Y₂PdGa (P2₁/m) by anisotropic Eliashberg theory in r²SCAN => superconducting temperature by anisotropic Eliashberg theory in r2SCAN 0.3 K
K2TeO3 (P-3) by HSE (remark: without LO-TO splitting) => top optical phonon 786 cm-1
Ta₂Ge (Pnma) by r²SCAN => spin polarisation of the current, negative for the minority spin 0.00 %, lowest plasma frequency of any direction 2.64 eV, highest plasma frequency of any direction 3.62 eV, resistivity times mean free path 22.5 10⁻¹⁶ Ω m², resistivity times mean free path, along the best axis 19.2 10⁻¹⁶ Ω m², resistivity times mean free path, along the worst axis 32.4 10⁻¹⁶ Ω m²
Gd₃GaO₆ (Cmc2₁) by harmonic phonons in HSE06 (as a correction to r²SCAN's, with PBEsol's Born charges) => mean phonon frequency by HSE06 315 cm⁻¹, zero-point energy by HSE06 58.6 meV per atom, lowest phonon among the waves that double the cell (negative if imaginary) by HSE06 54 cm⁻¹, top of the phonon spectrum by HSE06 680 cm⁻¹, root-mean-square displacement of Ga along one axis at 0 K by HSE06 0.0364 Å, mean force constant of Ga by HSE06 366.3 N/m